First-principles data

## tetragonal Ag₂NiAu [P4/mmm], P = 1.5 GPa
HSE results
V/N: 15.6 Å³ per atom

## tetragonal NaClF [I4/mmm], ε_biax = -0.8% in the (110) plane
GGA-PBEsol results
V/N: 16.8 Å³ per atom

## tetragonal Na₄UO₅ [I4/m], +0.75% [001] uniaxial strain
GGA-PBEsol results
V/N: 13.1 Å³ per atom

## trigonal Cd₂Hg₂STe₃ [P3m1], ε_biax = +1% in the (0001) plane
PBE0-1/3+SOC results
V/N: 32.7 Å³ per atom

## trigonal TaSiGe [P3₁12], -0.8% [0001] uniaxial strain
r2SCAN+SOC results
V/N: 15.1 Å³ per atom

## monoclinic AgAu₃Sn [C2/c]
r²SCAN results
V/N: 18.7 Å³ per atom

## orthorhombic MnPd₃Au₄ [Immm]
MACE-MPA-0 (machine-learned potential) results
V/N: 16.7 Å³ per atom

## monoclinic LaAuAl [C2/m]
MACE-MPA-0 (machine-learned potential) results
V/N: 25.2 Å³ per atom